the Σ29 (520)[001] symmetric tilt grain boundary in diamond-cubic C by DFT-r2SCAN => shortest C-C distance 1.47 Å